compound & symmetry & method & theoretical min. direct gap [eV] \\
\hline
BAlP2 & P3m1 & GW (G0W0@PBE) & 2.015 \\